DFT results

With r2SCAN+U, we obtain for monoclinic F5MoSn in C2/c a hole effective mass along a* of 2.5 m_0, an effective hole mass parallel to b of 5.5 m_0 and a m*_h,∥c of 6.6 m_0.

With r2SCAN meta-GGA, we obtain for Pt5Cu2Ge in Pbam a mean Bader charge on platinum atoms of -0.35 e, a mean Bader charge on copper atoms of 0.46 e and a mean Bader charge on germanium atoms of 0.84 e.

With r2SCAN meta-GGA, we obtain for Pd2RuTe2 in Ibam a bandgap calculated with spin–orbit coupling (SOC) of 0.00 eV.

Calculations on rhombohedral CrTa12 in R-3m with r2SCAN meta-GGA yield a C_abs/V of a small sphere in water (400–700 nm) of 11 μm²/μm³ and a C_abs/V of a small sphere in water (700–1350 nm) of 3.1 μm²/μm³.

Calculations on Rb4CuSb2Cl12 in C2/m with r2SCAN+rVV10 yield a volume per atom of 28.0 Å³/atom.

Calculations on monoclinic IrTe4Ti in P2/m with r2SCAN+rVV10 yield a N(E_F) including spin-orbit coupling of 0.48 per eV per atom.

Calculations on PuI2Br in Immm with r2SCAN+rVV10 yield a Pu atomic magnetic moment μ(Pu) of 4.83 μ_B, an I atomic magnetic moment μ(I) of -0.05 μ_B and a Br atomic magnetic moment μ(Br) of -0.03 μ_B.

With r2SCAN+rVV10, we obtain for monoclinic AsSe5 in Cm a minimum Se–Se interatomic distance of 2.32 Å and a nearest-neighbour As–Se distance of 2.47 Å.